Calculated properties

r2SCAN ΔSCF on r2SCAN+rVV10 geometries run on clean (111) surface of copper, F atom (bonded to 3 Cu of the surface) of the adsorbed product of the step MoF6 → MoF5* + F*, coverage 1.14 per nm² (remark: its lab check passed, but had no case like this; may be in another magnetic state; the product may have lower forms) finished: F 1s binding energy (referenced to the Fermi level, calibrated to one measured line) = 682.54 eV
HSE06 run on anatase titanium dioxide, vanadium atom occupying a Ti lattice site, net spin 1 μB at charge +2 and 0 μB at charge +1 (remark: the same atoms are lower as another defect; from an extrapolated curve; such values missed their lab check) finished: Franck–Condon energy EFC in final charge state +2, from the ground-state geometry of initial charge state +1 = 1.17 eV, Huang-Rhys parameter for charge state +2, from the relaxed geometry of charge state +1 = 27
RPBE//rev-vdW-DF2 run on the reaction Cu(hfac)(cod)* → Cu(CF3C(O)CC(CF3)O)(cod)* + H* on Al-terminated θ-CuAl2(001) precovered with 3.8 C2H5 per nm², 1.83 nm² cell, cod: 1,5-cyclooctadiene, hfac: hexafluoroacetylacetonate (remark: the layer rearranges into a higher form than its reference, and a lower one may exist; an adsorbed state may be short-lived; it may split as it lands; the surface itself rearranges; the reactant is unbound in this method, so this means little) finished: forward activation barrier from the adsorbed reactant = 2.59 eV
HSE06 on r2SCAN geometries run on amorphous In-Ga-Zn oxide (In:Ga:Zn = 1:4:1), Zn atom (bonded to 4 O; 2.36 Å from the defect) at interstitial H (charge -1; as a hydroxyl; nearest metals Zn at 2.4 Å, Ga at 2.4 Å, Ga at 2.4 Å, Ga at 2.5 Å and Ga at 2.7 Å) (remark: such values missed their lab check; a learned potential made the glass; metals trap two of the electrons, and in HSE06 such forms are almost never as stable as charge +1; includes a lasting rearrangement of the glass) finished: ⁶⁷Zn quadrupole coupling constant (C_Q) = 21.7 MHz
r2SCAN + harmonic transition-state theory run on RuTi in Pm-3m, N migration by the interstitial mechanism, under 1 bar of N2, as if the solution stayed dilute and no compound formed (remark: not checked against measurements; beyond the dilute limit, so only a formal value) finished: log10 permeability in atoms/(m·s) at 100 °C = -6.4
transition-state theory with Eckart tunneling on r2SCAN-D4//ωB97X-D3(BJ) run on gas-phase ligand exchange BBr3 + Al(N(CH3)2)3 → BBr2N(CH3)2 + Al(N(CH3)2)2Br (remark: not checked against measurements; in ωB97M-V at 300 °C it's limited by collisions, so only an upper bound; overstated, as the saddle lies below the reactants; the pair may be trapped as a complex) finished: decadic logarithm of the reaction rate constant in cm³ per molecule per second at 100 °C in the high-pressure limit = -9.7, decadic logarithm of the reaction rate constant in cm³ per molecule per second at 200 °C in the high-pressure limit = -9.6, decadic logarithm of the reaction rate constant in cm³ per molecule per second at 300 °C in the high-pressure limit = -9.6, decadic logarithm of the reaction rate constant in cm³ per molecule per second at 400 °C in the high-pressure limit = -9.5
HSE06 run on zinc blende gallium phosphide, Te_P-V_Ga pair, in its lowest form at each charge (remark: the spin is unsure; not checked against measurements) finished: V_rel (q = 0) = 4.0 Å³, minimum dE_f/dε over defect orientations for biaxial tensile strain in the (001) plane, charge state 0 = -55 meV/%, max. slope of formation energy vs. (001) biaxial tensile strain across orientational variants of the defect, charge 0 = -10 meV/%, strain derivative of the defect formation energy for uniaxial stress along [110] (tensile strain positive), charge state 0, minimum over defect orientations = -42 meV/%, dE_f/dε for uniaxial stress ∥ [110] (ε > 0 in tension, q = 0, max. over orientations) = 3 meV/%
r2SCAN+rVV10 run on hydroxylated monoclinic ZrO2(001), with 7.5 bridging OH per nm², C atom (in C6H17HfN2O; bonded to 2 H, N and C; one of 2 alike) of the adsorbed product of the step O-Hf(NEtMe)3* + H2O → O-Hf(NEtMe)2(OH)* + HNEtMe (earlier: Hf(NEtMe)4 binds at O-H and loses NEtMe as HNEtMe), coverage 0.93 per nm² (remark: the product may have lower forms) finished: shortest C-H bond distance = 1.09 Å, maximum bond distance r_max(C–H) = 1.10 Å, C–N bond length = 1.46 Å, bond distance R(C–C) = 1.53 Å, height h above the top non-H atom of the adsorbate-free slab = 2.7 Å
r2SCAN ΔSCF on HSE06 geometries run on bilayer of a-ZrO2 on top of a-Al2O3, Zr atom (bonded to 7 O at 2.03 to 2.60 Å; 2.4 Å from the defect's centre; 3.9 Å into the amorphous ZrO2 from the interface) at an O vacancy (charge 0; 4.1 Å into the amorphous ZrO2 from the interface) in a stack (remark: atoms' shifts narrowly missed their lab check; one small model of the interface; includes a wider rearrangement of the stack) finished: Zr 3d core-level shift with respect to the mean binding energy in the interior of a-ZrO2 without the defect = -1.41 eV
DD-r2SCAN run on alpha-quartz GeO2 in P3121, vacancy of O, net spin 0 μB at charge +2 and 1 μB at charge +1 (remark: one charge is never the lowest (negative U); an unsure charge correction) finished: mass-weighted displacement ΔQ between charge states +2 and +1 = 12.52 amu^½ Å, ΔR_max between charge states +2 and +1 = 1.26 Å
rev-vdW-DF2 run on solid Fe(C13H9)(C5H5) (C13H9 has SMILES c1ccc2c(c1)cc1cccc[c-]12), molecular crystal, space group Cmc21, 2 formula units per primitive cell finished: ρ = 1.498 g/cm3, minimum lattice parameter, min(a, b, c) = 8.932 Å, length of the second-longest crystallographic axis = 9.477 Å, max(a, b, c) = 14.991 Å, lowest optical phonon frequency at Γ = 44 1/cm
HISS run on interstitial O near the a-Al2O3/a-SiO2 interface, 5.5 Å into the amorphous SiO2 from interface 1, bonded to 2 Si at charge +1, bonded to 2 Si at charge -2 (remark: one site in one model; shallow levels aren't counted; includes a wider rearrangement of the stack; the defect moves or rebonds away from this site; its depth differs with its charge) finished: preferred charge state for a Fermi level at the valence band top of amorphous Al2O3 = 1 e, thermodynamically stable charge state for EF at the a-Al2O3 CBM = -2 e